Calculated properties

When In2Te2Se in Cc is calculated with r²SCAN+rVV10, the E_form is -0.49 eV/atom.
We ran r2SCAN on Pd2DySi2 in I4/mmm and found that its E_form is -0.98 eV/atom.
We ran r²SCAN+rVV10 on Sr3Bi2O in Cmcm and found that its E_form is -1.66 eV/atom.
When InYSe2 in R-3m is calculated with r2SCAN, the E_form is -1.51 eV/atom.
When orthorhombic BiSbSe3 in Pnma is calculated with r²SCAN+rVV10, the E_form is -0.36 eV/atom.
When Lu2BaO4 in Pnma is calculated with r²SCAN+rVV10, the E_form is -3.65 eV/atom.
We ran r2SCAN on Hf3Y in Pm-3m and found that its E_form is 0.24 eV/atom.
We ran r2SCAN on Fe47LiGe16 in I4/mmm and found that its E_form is -0.07 eV/atom.
We ran r2SCAN on Pt3Ta in P2_1/m and found that its E_form is -0.77 eV/atom.
When FeZr2Ge2 in C2/m is calculated with r2SCAN, the E_form is -0.68 eV/atom.
When Ga2InAs3 in Cc is calculated with r²SCAN+rVV10, the E_form is -0.40 eV/atom.
We ran r2SCAN on ZrHf2N2 in R-3m and found that its E_form is -1.63 eV/atom.
When TcZr23N12 in Pmm2 (no spin) is calculated with r2SCAN, the E_form is -1.33 eV/atom.
When CsLuZnS3 in Cmcm is calculated with r2SCAN, the E_form is -1.75 eV/atom.
We ran HSEsol on AlGa7Ag8Te8S8 in P1 and found that its E_form is -0.50 eV/atom.
We ran r²SCAN+rVV10 on Ag3TeS in P21/c and found that its E_form is -0.06 eV/atom.
We ran r2SCAN on AlVCo2 in Fm-3m and found that its E_form is -0.44 eV/atom.
We ran r2SCAN on WCdMg2O6 in R3 and found that its E_form is -2.41 eV/atom.
We ran r2SCAN on Mg4Au3In in R-3m and found that its E_form is -0.48 eV/atom.
We ran r2SCAN on MgBa4Si2N6 in Fddd and found that its E_form is -1.15 eV/atom.
We ran r²SCAN+rVV10 on NiV3 in Pm-3n and found that its E_form is -0.17 eV/atom.
We ran rev-vdW-DF2 on silicon tetrafluoride in I-43m and found that its E_form is -3.19 eV/atom.
When La8Ga2Ti2O19 in P-1 is calculated with r2SCAN, the E_form is -3.45 eV/atom.
We ran r²SCAN+rVV10 on GaCsS3 in P2_1/c and found that its E_form is -1.01 eV/atom.
We ran r2SCAN on GaMg2AgS4 in I-42m and found that its E_form is -1.14 eV/atom.
When CoNb4Si in P4/mcc is calculated with r2SCAN, the E_form is -0.35 eV/atom.
We ran r²SCAN+rVV10 on AgGe3Te4 in Pm-3m and found that its E_form is -0.02 eV/atom.
When Hg3Cd8RuSe12 in P1 is calculated with r²SCAN+rVV10, the E_form is -0.47 eV/atom.
When ZnIr5Mg2B2 in P4/mbm is calculated with r2SCAN, the E_form is -0.51 eV/atom.
We ran r2SCAN on Rh3B in Cmcm and found that its E_form is -0.22 eV/atom.
When NbInSr2O6 in I4/m is calculated with r2SCAN, the E_form is -2.89 eV/atom.
When Sn2TiO6 in P4_2/mnm is calculated with r2SCAN, the E_form is -2.33 eV/atom.